When In₄BAs₃Sb₂ (R3m) is calculated with HISS, the calculated E_gap is 0.00 eV.
When Mo₂Si₃C₅ (R3m) is calculated with r2SCAN+D3(BJ)+SOC, the calculated E_gap is 0.00 eV.
When ordered Ge₀.₂₅Si₀.₇₅ (Cmcm) ((001) in-plane biaxial strain of -1.5%) is calculated with DFT-PBEsol, the calculated E_gap is 0.20 eV.
We ran hybrid DFT (HSE06) on Ba₆In₂ON (Fm-3m) and found that its calculated E_gap is 0.00 eV.
When ZrMn₂S₆ (P-3m1) is calculated with r2SCAN+rVV10 (remark: doubtful: the gap is so narrow that the bands may be crossed or inverted), the calculated E_gap is 0.12 eV.
When SrAu2CuGe (Imm2) (on the lattice of SrAu2AgGe) is calculated with rVV10, the calculated E_gap is 0.00 eV.
We ran r2SCAN+D3(BJ) on Sr₂Al₃Ge (Pmm2) and found that its calculated E_gap is 0.00 eV.
We ran r2SCAN+SOC on Mg₃Pt₂PdGa₃ (P-62m) and found that its calculated E_gap is 0.00 eV.
When ReMoS₄ (Amm2) is calculated with r2SCAN+D3(BJ), the calculated E_gap is 0.00 eV.
When Ta₃P₅ (Cmcm) ((010) in-plane biaxial strain of +1.5%) is calculated with DFT (LDA), the calculated E_gap is 0.00 eV.
When Ti₂WC₂ (Cm) is calculated with optB88-vdW, the calculated E_gap is 0.00 eV.
We ran hybrid DFT (HSE06) on Ba₂InPO₆ (Fm-3m) (lattice fixed to that of Ba₂InSbO₆) and found that its calculated E_gap is 0.59 eV.
When Tl₂KGaF₆ (Fm-3m) is calculated with DD-r2SCANH, the calculated E_gap is 7.66 eV.
We ran DFT-PBEsol on Cs₂PdI₆ (Fm-3m) and found that its calculated E_gap is 0.00 eV.
When Au₃Zn (P4/mmm) is calculated with DFT (LDA), the calculated E_gap is 0.00 eV.
We ran BLYP on ZnAl2HfO6 (R3) and found that its calculated E_gap is 4.15 eV.